DFT-HSE06 gives Ag2Pt3Zn (#123) a C33 of 190.8 GPa, a C44 of 61.33 GPa, a Voigt-Reuss-Hill Poisson ratio ν_VRH of 0.371, a speed of sound (longitudinal, polycrystalline) of 3.850 km/s, a polycrystalline transverse sound velocity of 1.746 km/s and a Debye temperature ΘD from the average sound velocity of 234.6 K.

DFT-PBEsol predicts that Lu2AsO2 (#139) has a C33 of 151.9 GPa, a C44 of 12.98 GPa, a Voigt-Reuss-Hill Poisson ratio ν_VRH of 0.333, a speed of sound (longitudinal, polycrystalline) of 3.771 km/s, a polycrystalline transverse sound velocity of 1.887 km/s and a Debye temperature ΘD from the average sound velocity of 246.9 K.